Calculated properties

HSE06 run on ordered In0.75Al0.25As in P-43m, manganese at an interstitial site, ordered alloy (remark: this charge state isn't settled) finished: dNN(Mn–As) at q = +2 = 2.58 angstrom